Computed values

Calculations on HfCoAl5 [P4/mmm] with DFT (PBEsol) yield an E_form of -0.45 eV atom⁻¹.